Compound, Symmetry, System, Method, Result
CaPbGeO4, "Fdd2, no. 43", -, SevenNet-0 (machine-learned potential), cell volume per atom 16 Å³ per atom
CsGeBrI2, "P1, no. 1", "neutral Cs vacancy (V_Cs), 30-atom cell", DFT (LDA), theoretical max. energy gap near E_F 0.541 eV; theoretical E_gap (HOMO-LUMO) 0.000 eV